Calculated properties

| Compound | Symmetry | Method | Remark | Heat of formation [eV/atom] | expt. |
|---|---|---|---|---|---|
| Sn<sub>5</sub>SSe<sub>2</sub>Te<sub>2</sub> | Imm2 | LDA | - | -0.3 | - |
| α-ScHO<sub>2</sub> | Pnma | PBEsol | doubtful: it includes the strain energy of another functional's geometry | -2.7 | ScHO2 (orthorhombic): formation enthalpy -1093.3 kJ/mol, or -2.8328 eV/atom (298 K) |
| V<sub>3</sub>FeO<sub>4</sub>F<sub>4</sub> | Ama2 | PBE+U | - | -2.7 | - |
| TaMoS2Se2 | P3m1 | r2SCAN+D3(BJ) | - | -1.0 | - |